DFT results

[r2SCAN meta-GGA] BSb3N [P-3]: E_f = -0.55 eV/atom
[r²SCAN+rVV10] Al2BiSb [I-42d]: E_f = -0.10 eV/atom
[r2SCAN meta-GGA] Be3CoS4 [P-43m]: E_f = -1.00 eV/atom
[r²SCAN+U] CuMoO4 [P-1]: E_f = -1.54 eV/atom
[r2SCAN meta-GGA] Na3HSe [Pm-3m]: E_f = -0.85 eV/atom
[r2SCAN meta-GGA] SrMg(TeO3)2 [Pnma]: E_f = -2.00 eV/atom
[r2SCAN meta-GGA] KBa3AgHgSb2 [Pmm2]: E_f = -0.82 eV/atom
[r2SCAN meta-GGA] LiCuFeSnS4 [Pm]: E_f = -0.63 eV/atom
[r2SCAN meta-GGA] Li3Mo2N4 [R-3m]: E_f = -0.75 eV/atom
[r2SCAN meta-GGA] AlC2P [Pmc21]: E_f = -0.09 eV/atom
[r²SCAN+rVV10] Bi2GaAsTe6 [R-3]: E_f = -0.22 eV/atom
[r²SCAN+rVV10] NdScTe6 [Pm]: E_f = -0.87 eV/atom